With r2SCAN+D3(BJ), we obtain for Te5S (P1) (remark: doubtful) a hole conductivity effective mass (directional harmonic mean) of 0.218 m0. With HISS+SOC, we obtain for a (010)-oriented B3PAsSb surface (Cm) (5.1 Å slab) a computed energy gap of 0.30 eV.